First-principles data

According to DFT-PBEsol, the (110) surface of CoPtNi3Al3 in P4mm (8.0 Å film) has a WF of 4.95 eV.